Simulation summary

With DFT (r2SCAN), we obtain for ZrW3Si4 in Cmc21 an electronic density of states near the Fermi level (within about 0.4 eV) of 0.518 states/eV per atom.